[GGA-PBE] Zr3Cu4Ge2 (P-62m), -1% uniaxial strain along [1-100]: N(E) within ~0.2 eV of E_F = 0.352 states/eV per atom
[LAK] Sr2RhO4 (I4/mmm): N(E) within ~0.2 eV of E_F = 0.328 states/eV per atom, near-E_F spin polarization = -91.15 %, largest local spin magnetic moment μ_spin = 0.626 Bohr magnetons
[rev-vdW-DF2] monoclinic NbPtSe2Te2 (P2/m, monoclinic): N(E) within ~0.2 eV of E_F = 0.716 states/eV per atom
[LDA] TaSe2, two-dimensional crystal: N(E) within ~0.2 eV of E_F = 0.619 states/eV per atom
[LDA] trigonal RuWN2 (P3m1, trigonal): N(E) within ~0.2 eV of E_F = 0.603 states/eV per atom, mean Fermi velocity ⟨v_F⟩ = 3.549 10⁵ m/s
[r²SCAN] NiAs-type NiTe (P63/mmc), -3% uniaxial strain along [0001], other dimensions held: N(E) within ~0.2 eV of E_F = 0.566 states/eV per atom
[GGA-PBE] orthorhombic TaNbC2 (Imm2, orthorhombic), on the lattice of TaNbN2: N(E) within ~0.2 eV of E_F = 0.749 states/eV per atom, mean Fermi velocity ⟨v_F⟩ = 3.502 10⁵ m/s
[GGA-PBE] C11b Cr2Al (I4/mmm), +2% uniaxial strain along [110]: N(E) within ~0.2 eV of E_F = 0.880 states/eV per atom, mean Fermi velocity ⟨v_F⟩ = 2.619 10⁵ m/s, E(ε) − E(0) = 4.318 meV per atom, tension-positive uniaxial stress = 5.676 GPa
[r²SCAN] WMoTe4, two-dimensional crystal: N(E) within ~0.2 eV of E_F = 0.159 states/eV per atom
[GGA-PBE] MgCu2-type ZrFe2: N(E) within ~0.2 eV of E_F = 0.857 states/eV per atom, near-E_F spin polarization = -15.52 %, largest local spin magnetic moment μ_spin = 1.733 Bohr magnetons; vs measured: ordered moment 1.56 μB (MgCu2 type, for Fe)
[LDA] hexagonal WAsI (P-6m2, hexagonal): N(E) within ~0.2 eV of E_F = 0.733 states/eV per atom
[r²SCAN] tetragonal Fe2PtPd (P4/mmm, tetragonal): N(E) within ~0.2 eV of E_F = 0.607 states/eV per atom, mean Fermi velocity ⟨v_F⟩ = 5.205 10⁵ m/s, near-E_F spin polarization = -56.20 %, largest local spin magnetic moment μ_spin = 3.217 Bohr magnetons
[GGA-PBEsol] TiNbSi4 (F222), +1.5% biaxial strain in the (100) plane, other dimensions held: N(E) within ~0.2 eV of E_F = 0.276 states/eV per atom, E(ε) − E(0) = 8.054 meV per atom, average in-plane stress (tensile positive) = 6.132 GPa
[r²SCAN] Al2PAs (R-3m), -1% biaxial strain in the (0001) plane: N(E) within ~0.2 eV of E_F = 0.262 states/eV per atom, mean Fermi velocity ⟨v_F⟩ = 7.497 10⁵ m/s
[GGA-PBEsol] cubic Pt2ZnSn (F-43m, cubic), at 4 GPa: N(E) within ~0.2 eV of E_F = 0.482 states/eV per atom, mean Fermi velocity ⟨v_F⟩ = 7.024 10⁵ m/s
[GGA-PBEsol] NaMg4Sc (F-43m), -1.2% uniaxial strain along [111]: N(E) within ~0.2 eV of E_F = 0.866 states/eV per atom, E(ε) − E(0) = 0.878 meV per atom, tension-positive uniaxial stress = -0.866 GPa
[LDA] B2 CoAl (Pm-3m, cubic): N(E) within ~0.2 eV of E_F = 0.452 states/eV per atom, mean Fermi velocity ⟨v_F⟩ = 3.155 10⁵ m/s
[GGA-PBEsol] orthorhombic ZrSi2 (Cmcm, orthorhombic), -0.5% biaxial strain in the (001) plane: N(E) within ~0.2 eV of E_F = 0.214 states/eV per atom, E(ε) − E(0) = 0.647 meV per atom, average in-plane stress (tensile positive) = -1.305 GPa
[GGA-PBEsol] NiCoAl (F-43m), -2.25% biaxial strain in the (001) plane: N(E) within ~0.2 eV of E_F = 1.559 states/eV per atom, mean Fermi velocity ⟨v_F⟩ = 1.648 10⁵ m/s, near-E_F spin polarization = -65.68 %, largest local spin magnetic moment μ_spin = 0.703 Bohr magnetons
[PBE+D3(BJ)] hexagonal TiMoS4 (P-6m2, hexagonal) (remark: doubtful): N(E) within ~0.2 eV of E_F = 0.204 states/eV per atom
[GGA-PBEsol] trigonal AuAlTe2 (P-3m1, trigonal): N(E) within ~0.2 eV of E_F = 0.358 states/eV per atom, mean Fermi velocity ⟨v_F⟩ = 6.933 10⁵ m/s
[r²SCAN] fluorite-type ScH2 (Fm-3m, cubic), +1% biaxial strain in the (001) plane: N(E) within ~0.2 eV of E_F = 0.227 states/eV per atom, mean Fermi velocity ⟨v_F⟩ = 5.856 10⁵ m/s, E(ε) − E(0) = 0.999 meV per atom, average in-plane stress (tensile positive) = 1.969 GPa
[GFN1-xTB (tight binding)] 1T-NbSe2, -1.5% biaxial strain in the (0001) plane, other dimensions held: N(E) within ~0.2 eV of E_F = 1.158 states/eV per atom, mean Fermi velocity ⟨v_F⟩ = 2.248 10⁵ m/s, E(ε) − E(0) = 2.973 meV per atom, average in-plane stress (tensile positive) = -2.159 GPa
[rev-vdW-DF2] Sn2Si3C4Ge (R3m): N(E) within ~0.2 eV of E_F = 0.189 states/eV per atom
[LDA+SOC] rhombohedral Cr2VWMn4 (R-3m, rhombohedral), +1.5% biaxial strain in the (0001) plane: N(E) within ~0.2 eV of E_F = 1.417 states/eV per atom
[GGA-PBE] AlB2-type ScB2 (P6/mmm): N(E) within ~0.2 eV of E_F = 0.303 states/eV per atom, mean Fermi velocity ⟨v_F⟩ = 6.031 10⁵ m/s
[GGA-PBE] rhombohedral EuMnO2 (R-3m, rhombohedral), +2% biaxial strain in the (0001) plane (remark: not the ground state; doubtful): N(E) within ~0.2 eV of E_F = 1.016 states/eV per atom, near-E_F spin polarization = 62.72 %
[GGA-PBE] trigonal MnTiAsBi (P3m1, trigonal): N(E) within ~0.2 eV of E_F = 0.741 states/eV per atom, mean Fermi velocity ⟨v_F⟩ = 3.172 10⁵ m/s, near-E_F spin polarization = 7.30 %, largest local spin magnetic moment μ_spin = 3.248 Bohr magnetons
[GGA-PBE] Ni2SeTe, two-dimensional crystal, +2.4% uniaxial strain along a shortest lattice vector: N(E) within ~0.2 eV of E_F = 0.975 states/eV per atom, E(ε) − E(0) = 2.154 meV per atom, 2D uniaxial stress σ (positive in tension) = 0.908 N/m
[GGA-PBEsol] Co3Ag (P-6m2), on the lattice of Co3Pd: N(E) within ~0.2 eV of E_F = 0.920 states/eV per atom, mean Fermi velocity ⟨v_F⟩ = 2.951 10⁵ m/s, near-E_F spin polarization = -63.05 %, largest local spin magnetic moment μ_spin = 1.639 Bohr magnetons
[r²SCAN] tetragonal InSnTe2 (P4/mmm, tetragonal), +1% biaxial strain in the (001) plane, other dimensions held: N(E) within ~0.2 eV of E_F = 0.386 states/eV per atom, mean Fermi velocity ⟨v_F⟩ = 6.421 10⁵ m/s, E(ε) − E(0) = 2.002 meV per atom, average in-plane stress (tensile positive) = 1.073 GPa
[GGA-PBEsol] RbCuAlN2 (P-4m2): N(E) within ~0.2 eV of E_F = 0.626 states/eV per atom, near-E_F spin polarization = 16.80 %, largest local spin magnetic moment μ_spin = 0.158 Bohr magnetons